Calculations on LiFe6Ge6 in P6/mmm, no. 191 (double counting: fixed, bands: pbesol, kelvin: 600) with PBEsol+DMFT at 600 K with a fixed double counting yield a magnetic ions' share of the states at the poorer edge of the gap by DMFT, taken as 0 if there is no gap or a wide band sets it of 0.00 % and a mean lasting moment of the Fe atoms by DMFT of 1.24 μB.

With r2SCAN, we obtain for a (11-26)-oriented surface of nordenskiöldine (CaSn(BO3)2) a surface energy of 1.01 J/m2.

Calculations on full-Heusler Co2MnAl with r2SCAN yield a bulk modulus of 197 GPa.

With r2SCAN, we obtain for the (100) surface of TaNbO4 in C2/m a surface energy of 1.24 J/m2.